Formula & Symmetry & Case & Functional & Remark & ω_max(Γ) [1/cm] \\
\hline
AlB2-type ScB2 & P6/mmm & -1% uniaxial strain along [1-100] & GGA-PBE & without LO-TO splitting & 800 \\
NbTlAlAs2 & P-4m2 & - & PET-OMat-S (machine-learned potential) & without LO-TO splitting & 313 \\
GaSbSeTe2 & Imm2 & - & PET-MAD-S 1.6 (machine-learned potential) & without LO-TO splitting & 151 \\
In2Ga2SSe3 & P3m1 & +2% biaxial strain in the (0001) plane & PET-MAD-S 1.6+D3(BJ) (machine-learned potential) & without LO-TO splitting & 288 \\